DFT results

At the r2SCAN meta-GGA level, Hf2MoPt in Fm-3m shows a modulus of rigidity of 89.7 GPa, a Young's modulus of 232 GPa, a Poisson's ratio of 0.30, a D_calc of 15.1 g cm⁻³, a bulk modulus of elasticity of 189 GPa and an A_U of 0.09. At the r2SCAN meta-GGA level, intermetallic ScMnRu in Imma shows a modulus of rigidity of 50.4 GPa, a Young's modulus of 134 GPa, a Poisson's ratio of 0.33, a D_calc of 6.88 g cm⁻³, a bulk modulus of elasticity of 131 GPa and an A_U of 0.52. According to r²SCAN+rVV10, C12H8O2 in P21/c has a modulus of rigidity of 7.1 GPa, a Young's modulus of 18.4 GPa, a Poisson's ratio of 0.30, a D_calc of 1.51 g cm⁻³, a bulk modulus of elasticity of 14.2 GPa and an A_U of 1.5. According to r²SCAN+U, Sr2LaFe3O9 in P-3m1 has a modulus of rigidity of 98.5 GPa, a Young's modulus of 248 GPa, a Poisson's ratio of 0.26, a D_calc of 5.96 g cm⁻³, a bulk modulus of elasticity of 172 GPa and an A_U of 0.06.